We ran RPBE on an As dangling bond (backed by one Al, one Ga and one In) near the interface of Al2O3 on As-terminated In0.5Ga0.5As(001) (1.1 Å into the In0.5Ga0.5As from interface 1, the upper As-terminated (001) face of In0.5Ga0.5As against Al2O3, total charge 0, reaction: As-H + H2O → As-OH + H2) (remark: one path at one site in one model; an end point may not be fully relaxed; may include a change elsewhere in the stack; the path dips below its end; not checked against measurements) and found that its energy of the final state relative to the neutral passivated site alone and H2O in the gas is 1.91 eV.